Calculated properties

| compound | symmetry | theory | result |
|---|---|---|---|
| Ca$_{2}$InGaN$_{2}$ | P4mm | DFT-r2SCAN | stiffness matrix element C$_{11}$ 139 GPa; stiffness matrix element C$_{12}$ 40.5 GPa; stiffness matrix element C$_{13}$ 43.8 GPa; stiffness matrix element C$_{33}$ 200 GPa; stiffness matrix element C$_{44}$ 58.6 GPa; stiffness matrix element C$_{66}$ 41.1 GPa |
| WMoIrPt | Pmmm | DFT-r2SCAN | stiffness matrix element C$_{44}$ 217 GPa; stiffness matrix element C$_{55}$ 224 GPa; stiffness matrix element C$_{66}$ 309 GPa |
| nickel beryllide (NiBe) | Pm$\bar{3}$m | DFT-r2SCAN | stiffness matrix element C$_{11}$ 225 GPa; stiffness matrix element C$_{12}$ 186 GPa; stiffness matrix element C$_{44}$ 155 GPa |
| La$_{4}$Sb$_{2}$AsSe | P2/m | r²SCAN+rVV10 | stiffness matrix element C$_{46}$ 20.1 GPa |